Task: estimate the the study of adsorption in HSE06 (starting from r2SCAN's structures) result for a (010)-oriented surface of AgCuSiS3 (Cc, #9) (slab: large).
Answer: adsorption energy of CO by HSE06 -0.33 eV

Task: estimate the the study of adsorption in HSE06 (starting from r2SCAN+rVV10's structures) result for a (10-11)-oriented surface of Cu2ReCl6 (P321, #150) (slab: large).
Answer: adsorption energy of CO by HSE06 -0.74 eV

Q: What does the study of adsorption in HSE06 (starting from r2SCAN's structures) give for a (001)-oriented surface of K8Sc9Zr18O18N18 (Cm, #8)?
A: The adsorption energy of CO by HSE06 is -0.17 eV.

Q: What does the study of adsorption in HSE06 (starting from r2SCAN's structures) give for a (10-1)-oriented surface of Co4Sc3Cr2V3O16 (P2, #3) (slab: large) (remark: on one of two sides that nearly tie)?
A: The adsorption energy of CO by HSE06 is -0.99 eV.